First-principles data

Compound	Symmetry	Case	Functional	Result
Nb4NiInC2	P-6m2, #187	(11-20) surface, d_slab = 6.2 Å	DFT-PBEsol	D(E) averaged from about 0.2 eV below to about 0.2 eV above EF 0.652 states/eV per atom
ZrTe5	Cmcm, #63	substitutional Br on the Te site (next to 4 Te and 2 Zr), 1 out of 30	r2SCAN+D3(BJ)	unit-cell parameter a 3.984 Å; cell parameter along the b axis 14.65 Å; c-axis lattice parameter 13.84 Å; average of the 6 shortest interatomic distances from the doping site 3.215 Å; ΔV_atom/V_atom -0.226 %